Calculated properties

## a-Ga-Zn-O (cation ratio Ga:Zn = 1:2), Ga atom (bonded to 4 O; 3.68 Å from the defect) at an O vacancy holding two H (charge +2; as one H on metal and a hydroxyl; the missing O was bonded to 2 Ga and 1 Zn; nearest metals Ga at 1.8 Å, Ga at 1.9 Å, Zn at 2.3 Å, Zn at 2.7 Å and Zn at 3.6 Å)
LAK on r2SCAN geometries results
remark: such values missed their lab check; a learned potential made the glass
quadrupole coupling C_Q of ⁷¹Ga: 14.0 MHz

## aqueous [TeO2(OH)2]²⁻, seesaw, singlet
B3LYP-D4/C-PCM with 12 explicit outer waters results
mean bond length from Te to oxo: 1.901 Å
mean bond length from Te to hydroxide: 2.176 Å
mean number of hydrogen bonds donated to the outer waters: 2
mean number of hydrogen bonds accepted from the outer waters: 8.5

## clean AlN(10-10), etch step CHF3(g) → CF2 (near the surface, with no covalent bond to it) + F (on 1 Al) + H (on 1 N) (CHF3 breaking its C-F bond), A_cell = 0.93 nm²
r2SCAN+rVV10 results
remark: charges from the smooth valence density
Bader charge of the reacting Al atom at the transition state: 2.43 e
Bader charge of the reacting N atom at the transition state: -2.24 e
Bader charge of the reacting C atom at the transition state: 1.46 e
Bader charge of the reacting F atom at the transition state: -0.72 e

## Si-doped polar orthorhombic (Pca2_1) HfO2 with Si on 6.25% of the cation sites and uncompensated vacancies on 1.56% of the O sites, all stresses relaxed to zero, one SQS model Hf30Si2O63, homogeneous (not domain-wall) switching with polar and spacer layers swapped
r²SCAN results
remark: the same calculation in r2SCAN+rVV10 missed its lab check; another path to the same state is lower; real films switch at far lower fields
intrinsic coercive field from the path's steepest slope (forward): 9.6 MV/cm
intrinsic coercive field from the path's steepest slope (backward): 5.8 MV/cm

## C54 TiSi2 in Fddd, Ge on Si's site next to a vacancy of Si, in the lowest form on its migration path
RPBE results
remark: a rival form or path lies close; not checked against measurements
lowest principal value of the elastic dipole (positive if it expands the crystal): 0.5 eV
middle principal value of the elastic dipole (positive if it expands the crystal): 1.4 eV
highest principal value of the elastic dipole (positive if it expands the crystal): 3.5 eV

## 3C-SiC in F-43m, W on Si's site, in its lowest form at each charge
DD-r2SCAN results
remark: not checked against measurements
isotropic principal value of the elastic dipole (positive if it expands the crystal) (charge 0): 11.9 eV

## gaseous Ru(CO)4(PMe3), name: tetracarbonyl(trimethylphosphine)ruthenium
ωB97M-V without VV10//ωB97X-D3(BJ) results
dipole moment: 5.01 D

## a-In-Zn-O (cation ratio In:Zn = 1:1), In atom (neighbours O at 2.11, 2.11, 2.18 and 2.20 Å; H at 1.86 Å; nearest metal Zn at 3.03 Å; 1.86 Å from the defect) at an O vacancy holding one H (charge +1; as H on metal; the missing O was bonded to 2 In and 1 Zn; nearest metals Zn at 1.9 Å, In at 1.9 Å, In at 2.1 Å, Zn at 3.4 Å and Zn at 3.5 Å)
LAK ΔSCF on r2SCAN geometries results
remark: not checked against measurements; a learned potential made the glass; without the cell's charged background, about 0.2 eV higher per unit of positive charge
core-level In 3d binding-energy shift (relative to its element's mean in the defect-free film): 0.33 eV